Calculated properties

With PET-OMat-S (machine-learned potential), we obtain for Al4CuAu (I422) a cell volume per atom of 16.3 Å3/atom. With PET-OMat-S (machine-learned potential), we obtain for MoVTi2Si8 (C222) a VRH shear modulus G of 123.7 GPa, a Young's modulus (Voigt–Reuss–Hill average) of 297.3 GPa, a Γ-point frequency of the computational cell's topmost phonon branch of 452.0 1/cm, a mixing energy relative to TiMoSi4 and TiVSi4 in the F222 structure of -2.123 meV/atom, a ν_VRH of 0.202 and a polycrystalline longitudinal sound velocity of 8.357 km/s. Calculations on neutral Sr_Mg in Mg2SrSb2 (P-3m1) (30 atoms/cell) with HSE06@PBE yield a calculated width of the largest electronic gap close to E_F of 1.602 eV and a calculated occupied-unoccupied gap of 1.602 eV. Calculations on MgLaSi (I41md) with PET-OMat-S (machine-learned potential) yield a cell volume per atom of 25.4 Å3/atom.